Crystal & System & Functional & Remark & Solute–vacancy binding energy for an adjacent Ta vacancy (positive = attraction) [eV] \\
\hline
Ge on Ta's site in amorphous TaB2 & mean over sites & PBEsol on r2SCAN geometries & not checked against measurements; a learned potential made the glass; only 2 sites gave a value; sites were chosen for an easy hop of the host's atom & 0.46 \\